Simulation summary

We ran PET-OMat-S (machine-learned potential) on fcc titanium and found that its Hill-averaged shear modulus GH is 34.29 GPa, its E_VRH is 90.74 GPa and its E − E_hcp is 46.23 meV/atom. Experiment gives Ti (P63/mmc) a Young's modulus of 103 GPa. Experiment gives Ti (hexagonal, P63/mmc) a shear modulus of 44 GPa.